Task: estimate the r²SCAN result for Mn segregated to the coincidence interface between Ir(111) and N-terminated wurtzite AlN(000-1) (one solute atom per 0.77 nm², matched at 4:3 surface cells, rotated by 30°, AlN strained by 1% and 1%) (remark: not checked against measurements; an idealized interface, with no sites tried inside the AlN; the fracture surfaces are metastable).
Answer: ΔE_seg^s, bulk Ir substitutional site → Ir fracture surface (negative if segregation is favored) -0.72 eV

Task: estimate the r²SCAN result for Al segregated to the coincidence interface between Ir(111) and Ti(0001) (one solute atom per 1.02 nm², matched at 16:13 surface cells, rotated by 13.9°, Ti strained by 2.7% and 2.7%) (remark: not checked against measurements; an idealized interface, with no sites tried inside the Ti; the interface's composition is only metastable; a lower structure may exist; the conductor would break within itself first).
Answer: energy of segregation to the free titanium fracture surface from substitutional solution in bulk iridium (negative when exothermic) 1.74 eV